Calculated properties

crystal & symmetry & method & magnetic moment [Bohr magnetons per atom] \\
\hline
AuMnVF6 & P42nm & r2SCAN meta-GGA & 0.78 \\